DFT results

Within LDA, AsGaInP (space group P3m1, #156) (+1.8% shear strain between [1-100] and [11-20]) is found to have an E_strained − E_unstrained of 0.780 meV per atom and a τ of 0.618 GPa. Within PBEsol, ordered Ga0.5Al0.5N (space group P3m1, #156) (+1% biaxial strain in the (0001) plane) is found to have an E_strained − E_unstrained of 2.772 meV per atom and a mean in-plane stress σ_∥ (positive = tensile) of 4.270 GPa. Within PBE, WZ AsIn (-2% biaxial strain in the (0001) plane) is found to have an E_strained − E_unstrained of 8.187 meV per atom and a mean in-plane stress σ_∥ (positive = tensile) of -2.262 GPa. Within MACE-MPA-0+D3(BJ) (machine-learned potential), Hf2S3Se (space group P3m1) (+2.25% shear strain between [0001] and [11-20]) is found to have an E_strained − E_unstrained of 0.242 meV per atom and a τ of 0.160 GPa. Ba2ZrTiO6 (space group P4/mmm) (+3% biaxial strain in the (110) plane, other dimensions held) was studied in SevenNet-0+D3(BJ) (machine-learned potential), where its E_strained − E_unstrained equals 28.22 meV per atom and its mean in-plane stress σ_∥ (positive = tensile) equals 9.961 GPa. Within AM05, MoN3W2 (space group P3m1, #156) (-2% biaxial strain in the (0001) plane) (remark: doubtful) is found to have an E_strained − E_unstrained of 13.74 meV per atom. zinc-blende AsGa (-1.2% biaxial strain in the (110) plane) was studied in PBE, where its E_strained − E_unstrained equals 3.181 meV per atom and its mean in-plane stress σ_∥ (positive = tensile) equals -1.692 GPa. AgTlTe (space group Pnma) (-0.8% biaxial strain in the (001) plane) was studied in PBE, where its E_strained − E_unstrained equals 0.365 meV per atom and its mean in-plane stress σ_∥ (positive = tensile) equals -0.252 GPa. Ta2NbTiN4 (space group P3m1) (-0.5% biaxial strain in the (0001) plane) was studied in PET-OMat-S (machine-learned potential), where its E_strained − E_unstrained equals 1.052 meV per atom and its mean in-plane stress σ_∥ (positive = tensile) equals -3.266 GPa. AuGeLu (space group P63mc, #186) (-1% uniaxial strain along [0001]) was studied in MACE-MPA-0 (machine-learned potential), where its E_strained − E_unstrained equals 0.475 meV per atom and its uniaxial stress σ (positive in tension) equals -0.746 GPa. Within MACE-MPA-0 (machine-learned potential), Fe13Mn3 (space group P4/mmm, #123) (-0.75% biaxial strain in the (001) plane) is found to have an E_strained − E_unstrained of 0.707 meV per atom and a mean in-plane stress σ_∥ (positive = tensile) of -1.300 GPa. HfNbO6Pb2 (space group P4/mmm, #123) (-1% uniaxial strain along [100]) was studied in SevenNet-0 (machine-learned potential), where its E_strained − E_unstrained equals 1.128 meV per atom and its uniaxial stress σ (positive in tension) equals -2.579 GPa. Within Vashishta (force field), O2Si (space group C2221, #20) (-1.5% biaxial strain in the (100) plane) is found to have an E_strained − E_unstrained of 1.453 meV per atom and a mean in-plane stress σ_∥ (positive = tensile) of -1.115 GPa. HfO2 (space group Pca21, #29) (-2.4% uniaxial strain along [010], other dimensions held) was studied in PET-MAD-S 1.6 (machine-learned potential), where its E_strained − E_unstrained equals 8.694 meV per atom and its uniaxial stress σ (positive in tension) equals -10.34 GPa. Au2EuSn (space group Fm-3m, #225) (-1.2% biaxial strain in the (110) plane) was studied in MACE-MPA-0 (machine-learned potential), where its E_strained − E_unstrained equals 1.616 meV per atom and its mean in-plane stress σ_∥ (positive = tensile) equals -0.979 GPa. Within PBEsol, Ga2NbNi9 (space group P4/mmm, #123) (-1% biaxial strain in the (001) plane) is found to have an E_strained − E_unstrained of 2.039 meV per atom and a mean in-plane stress σ_∥ (positive = tensile) of -2.663 GPa. IrCoCu2Al4 (space group Cmm2) (+2.25% uniaxial strain along [010], other dimensions held) was studied in MACE-MPA-0 (machine-learned potential), where its E_strained − E_unstrained equals 6.144 meV per atom and its uniaxial stress σ (positive in tension) equals 6.617 GPa. MgO (space group R-3m, #166) (+1% biaxial strain in the (0001) plane) was studied in PBEsol, where its E_strained − E_unstrained equals 2.098 meV per atom and its mean in-plane stress σ_∥ (positive = tensile) equals 3.853 GPa. Li2NbO6Ta (space group R3, #146) (+0.8% uniaxial strain along [1-100]) was studied in PET-OMAD-S (machine-learned potential), where its E_strained − E_unstrained equals 0.351 meV per atom and its uniaxial stress σ (positive in tension) equals 1.401 GPa. SSeW (space group Cm, #8) (+2% biaxial strain in the (001) plane, other dimensions held) was studied in PET-OMAD-S+D3(BJ) (machine-learned potential), where its E_strained − E_unstrained equals 12.66 meV per atom and its mean in-plane stress σ_∥ (positive = tensile) equals 5.544 GPa. Within rigid-ion Morse (force field), O12Sr4Ti3Zr (space group Pmmm, #47) (+1% biaxial strain in the (010) plane) is found to have an E_strained − E_unstrained of 2.692 meV per atom and a mean in-plane stress σ_∥ (positive = tensile) of 3.349 GPa. Within MACE-MPA-0 (machine-learned potential), a nanosheet of AlI2Pd5 (+1.5% uniaxial strain in its plane, at right angles to a shortest lattice vector) is found to have an E_strained − E_unstrained of 1.040 meV per atom and a uniaxial stress (tension positive) of 1.047 N/m. ordered In0.75Ga0.25Te (space group I422, #97) (+2.25% biaxial strain in the (001) plane, other dimensions held) was studied in PBEsol, where its E_strained − E_unstrained equals 5.149 meV per atom and its mean in-plane stress σ_∥ (positive = tensile) equals 1.202 GPa. In3AsSb2 (space group I4/mmm) (-4.5% biaxial strain in the (001) plane) was studied in SevenNet-0 (machine-learned potential), where its E_strained − E_unstrained equals 29.30 meV per atom and its mean in-plane stress σ_∥ (positive = tensile) equals -2.400 GPa.